Simulation summary

[r²SCAN] HfNiGe in Pnma, (210) surface plane, without spin polarization: work function = 4.38 eV